{"compound": "Ag₂MgSe₄Sn", "space_group": "I4̄2m, tetragonal", "method": "TPSS", "calculated band gap [eV]": 0.24}
{"compound": "CaI₄Tl₂", "space_group": "C2/m, monoclinic", "system": "-3.6% axial strain in the [010] direction", "method": "HSE06", "calculated band gap [eV]": 3.16}
{"compound": "CoCu2", "space_group": "P-3m1", "method": "HISS", "calculated band gap [eV]": 0.00}
{"compound": "zinc-blende CdSe", "space_group": "F4̄3m, cubic", "system": "(111) biaxial strain, ε = -3%", "method": "PBE0", "calculated band gap [eV]": 1.83, "observed": "unstrained CdSe (zincblende, F-43m): band gap = 1.68 eV (298 K)"}